First-principles data

| Crystal | Space group | Method | Bulk modulus B [GPa] |
|---|---|---|---|
| Sr3Fe2O7 | I4/mmm | r2SCAN | 141 |